| compound | space group | case | functional | remark | result |
|---|---|---|---|---|---|
| BaMg2Sb2 | P-3m1 | Al on Mg's site | HSE06 | - | (1+/0) level relative to the valence band maximum 1.34 eV; (1+/0) level's depth below the conduction band minimum 0.02 eV |
| CdCu$_4$S$_8$Sn$_2$Zn | #111 | Sb substituting for Sn (SbSn), Wyck. 1d, x/a = 0.5, y/b = 0.5, z/c = 0 | HSE06 | - | (1+/0) level relative to the valence band maximum 0.67 eV; (1+/0) level's depth below the conduction band minimum 0.47 eV; (0/1-) level relative to the valence band maximum 1.07 eV; (0/1-) level's depth below the conduction band minimum 0.07 eV |
| m-HfO$_2$ | - | Ni substituting for Hf (NiHf) | r2SCAN with HSE06 band edges | - | (2+/0) level relative to the valence band maximum 0.70 eV; (2+/0) level's depth below the conduction band minimum 4.99 eV; (0/1-) level relative to the valence band maximum 1.40 eV; (0/1-) level's depth below the conduction band minimum 4.28 eV; (1-/2-) level relative to the valence band maximum 1.81 eV; (1-/2-) level's depth below the conduction band minimum 3.88 eV |
| Ga$_2$O$_4$Sr | #14 | Si substituting for Ga (SiGa), 4e site (0.26, 0.61, 0.93) | DD-RSH-CAM | further charges may be stable | (1+/1-) level relative to the valence band maximum 6.23 eV; (1+/1-) level's depth below the conduction band minimum 0.39 eV |
| Cl$_2$O$_2$U | #62 | F substituting for O (FO), 4c site (0.3, 0.25, 0.94) | r2SCAN with HSE06 band edges | further charges may be stable | (1+/0) level relative to the valence band maximum 1.33 eV; (1+/0) level's depth below the conduction band minimum 2.10 eV |
| BeCu$_2$Se$_4$Sn | #82 | N substituting for Se (NSe) | r2SCAN with HSE06 band edges | - | (0/1-) level relative to the valence band maximum 0.06 eV; (0/1-) level's depth below the conduction band minimum 1.14 eV |
| ClDyMoO$_4$ | #12 | Mn substituting for Mo (MnMo) | HSE06 | further charges may be stable; 4f levels left out | (2-/3-) level relative to the valence band maximum 3.53 eV; (2-/3-) level's depth below the conduction band minimum 0.27 eV |
| Ga$_5$O$_{12}$Y$_3$ | #230 | Y antisite on the Ga site (YGa), Wyckoff position 16a (0, 0, 0) | r2SCAN with HSE06 band edges | - | (1+/0) level relative to the valence band maximum 0.80 eV; (1+/0) level's depth below the conduction band minimum 4.55 eV |
| Al$_2$MgO$_4$ | #63 | O interstitial (O$_\text{i}$) | r2SCAN with HSE06 band edges | further charges may be stable | (0/1-) level relative to the valence band maximum 4.27 eV; (0/1-) level's depth below the conduction band minimum 2.85 eV; (1-/2-) level relative to the valence band maximum 5.59 eV; (1-/2-) level's depth below the conduction band minimum 1.53 eV |
| Janus SSeSn | #156 | S interstitial (S$_\text{i}$) | r2SCAN+rVV10 with HSE06 band edges | further charges may be stable | (2+/0) level relative to the valence band maximum 0.57 eV; (2+/0) level's depth below the conduction band minimum 1.05 eV |
| wurtzite AlN | P63mc | Y on Al's site next to interstitial N | PBE0 | - | (3+/2+) level relative to the valence band maximum 0.59 eV; (2+/1+) level relative to the valence band maximum 1.02 eV; (1+/0) level relative to the valence band maximum 2.21 eV; (0/1-) level relative to the valence band maximum 2.99 eV; (1-/3-) level relative to the valence band maximum 5.21 eV |
| Ba5SnTe6 | C2/m | N on Te's site, site 4i at 0.26 0 0.74 | HSE06 | - | (3+/2+) level relative to the valence band maximum 0.47 eV; (3+/2+) level's depth below the conduction band minimum 1.83 eV; (2+/1+) level relative to the valence band maximum 0.49 eV; (2+/1+) level's depth below the conduction band minimum 1.81 eV; (1+/1-) level relative to the valence band maximum 0.70 eV; (1+/1-) level's depth below the conduction band minimum 1.60 eV |
| B-O$_5$Ta$_2$ | - | La substituting for Ta (LaTa) | DD-RSH-CAM | - | (0/2-) level relative to the valence band maximum 2.33 eV; (0/2-) level's depth below the conduction band minimum 3.37 eV |
| Mg6SeS5 | C2/m | F on Se's site | r2SCAN with HSE06 band edges | - | (1+/0) level relative to the valence band maximum 3.49 eV; (1+/0) level's depth below the conduction band minimum 0.05 eV |
| AsGa | - | defect pair of a Ga vacancy and O substituting for As (VGa–OAs) | HSE06 | - | (0/1-) level relative to the valence band maximum 0.27 eV; (0/1-) level's depth below the conduction band minimum 1.08 eV; (1-/2-) level relative to the valence band maximum 0.46 eV; (1-/2-) level's depth below the conduction band minimum 0.88 eV |
| OZn | - | interstitial As atom (As$_\text{i}$) | r2SCAN with HSE06 band edges | further charges may be stable | (1+/0) level relative to the valence band maximum 2.04 eV; (1+/0) level's depth below the conduction band minimum 0.49 eV |
| alpha-quartz GeO$_2$ | - | Hf substituting for Ge (HfGe) | HSE06 | - | (1+/0) level relative to the valence band maximum 0.19 eV; (1+/0) level's depth below the conduction band minimum 5.27 eV |
| Ba(NO3)Cl | Pnma | S on Cl's site | DD-RSH-CAM | further charges may be stable | (0/1-) level relative to the valence band maximum 4.00 eV; (0/1-) level's depth below the conduction band minimum 3.08 eV |
| wurtzite BeO | - | defect pair of F substituting for O and F substituting for O (FO–FO) | PBE0 | - | (2+/0) level relative to the valence band maximum 7.12 eV; (0/2-) level relative to the valence band maximum 8.61 eV |
| B$_2$MgO$_5$Sr | #14 | Al substituting for Mg (AlMg) | r2SCAN with HSE06 band edges | - | (1+/1-) level relative to the valence band maximum 5.39 eV; (1+/1-) level's depth below the conduction band minimum 1.23 eV |
| AsIrSb | #14 | Ge substituting for As (GeAs) | r2SCAN with HSE06 band edges | - | (0/1-) level relative to the valence band maximum 0.01 eV; (0/1-) level's depth below the conduction band minimum 1.27 eV |
| N$_6$Sr$_5$Ti$_2$ | #15 | C substituting for N (CN), 8f site at (0.21, 0.1, 0.43) | r2SCAN with HSE06 band edges | - | (1+/0) level relative to the valence band maximum 0.31 eV; (1+/0) level's depth below the conduction band minimum 2.28 eV; (0/1-) level relative to the valence band maximum 1.26 eV; (0/1-) level's depth below the conduction band minimum 1.33 eV |
| SrSnSi3O9 | P-6c2 | Al on Sn's site | HSE06 | further charges may be stable | (0/1-) level relative to the valence band maximum 0.93 eV; (0/1-) level's depth below the conduction band minimum 4.79 eV |
| diamond cubic Si | Fd-3m | C on Si's site next to Pt on Si's site | r²SCAN | - | (0/1-) level relative to the valence band maximum 0.72 eV |
| AgAsO$_4$Zn | #82 | N substituting for O (NO) | HSE06 | further charges may be stable | (0/1-) level relative to the valence band maximum 1.48 eV; (0/1-) level's depth below the conduction band minimum 1.32 eV |
| CdCON$_2$H$_4$Cl$_2$ | #2 | In substituting for Cd (InCd) | DD-RSH-CAM | - | (1+/1-) level relative to the valence band maximum 4.95 eV; (1+/1-) level's depth below the conduction band minimum 2.41 eV |
| w-BN | - | O substituting for N (ON) | HSE06 | - | (1+/1-) level relative to the valence band maximum 5.20 eV; (1+/1-) level's depth below the conduction band minimum 1.33 eV |
| BaCuFSe | #129 | Se antisite on the F site (SeF) | r2SCAN with HSE06 band edges | - | (0/1-) level relative to the valence band maximum 0.10 eV; (0/1-) level's depth below the conduction band minimum 2.45 eV |
| F$_2$Sr$_2$Te | #139 | Eu substituting for Sr (EuSr) | r2SCAN with HSE06 band edges | - | (1+/0) level relative to the valence band maximum 0.51 eV; (1+/0) level's depth below the conduction band minimum 2.61 eV |
| MgCd4Te5 | R3m | Al on Mg's site | r2SCAN+rVV10 with HSE06 band edges | - | (1+/0) level relative to the valence band maximum 1.76 eV; (1+/0) level's depth below the conduction band minimum 0.02 eV |
| Hg$_2$Te$_3$Zn | #9 | Li substituting for Zn (LiZn) | DD-RSH-CAM | - | (0/1-) level relative to the valence band maximum 0.01 eV; (0/1-) level's depth below the conduction band minimum 0.87 eV |
| As$_2$BaGe$_2$ | #105 | S substituting for As (SAs) | HSE06 | - | (1+/0) level relative to the valence band maximum 0.69 eV; (1+/0) level's depth below the conduction band minimum 0.01 eV |